First-principles data

Formula, Symmetry, observed, Functional, Enthalpy of formation [eV/atom]
Sr2TaN3, C2/c, -, r2SCAN+rVV10, -1.4
Cs2LiYBr6, Fm-3m, -, r2SCAN+rVV10, -2.1
NaInO2, R-3m, -, r²SCAN, -1.9
Na2SiO3 (sodium metasilicate), Cmc21, "formation enthalpy -383.91 kcal/mol, or -2.7747 eV/atom (298 K)", HSE, -2.4